With PBEsol, we obtain for CoFe14In [Cmmm] a density of states within about 0.4 eV of the Fermi level of 0.904 states/eV per atom, a spin polarisation near the Fermi level of 5.81 % and a largest spin moment on one atom of 2.321 μB.
Calculations on Na2SSiTe2 [I4mm] with PBEsol yield a volume of 27.4 Å³ per atom.
With r2SCAN, we obtain for Ag2BiIn5Ni2 [P3m1] (at a pressure of 1 GPa) a density of states within about 0.2 eV of the Fermi level of 0.452 states/eV per atom.
Calculations on MoCu3S4 [P-43m] (on the lattice of MoCu3Se4) with PBEsol+SOC yield a density of states within about 0.2 eV of the Fermi level of 0.581 states/eV per atom, a largest spin moment on one atom of 0.642 μB and a largest orbital moment on one atom, in size of 0.046 μB.